Computed values

When the Nb monomer at an A step (square microfacet) on Al(111) is calculated with transition-state theory on r2SCAN+rVV10 (remark: this method missed its lab check on barriers; the adatom is metastable, as it's lower once it enters or rearranges the surface; functionals disagree on its spin), the on-terrace surface-diffusion hopping rate per path at 25 °C is 1.4e+10 s⁻¹ and the on-terrace surface-diffusion hopping rate per path at 100 °C is 4e+10 s⁻¹.

We ran transition-state theory on r2SCAN+rVV10 with RPBE's prefactor on a single Zn adatom at a close-packed step of fcc Co(100) (remark: this method missed its lab check on barriers) and found that its on-terrace surface-diffusion hopping rate per path at 25 °C is 960000 s⁻¹, its on-terrace surface-diffusion hopping rate per path at 100 °C is 2e+07 s⁻¹, its on-terrace surface-diffusion hopping rate per path at 250 °C is 6.2e+08 s⁻¹ and its on-terrace surface-diffusion hopping rate per path at 400 °C is 4.2e+09 s⁻¹.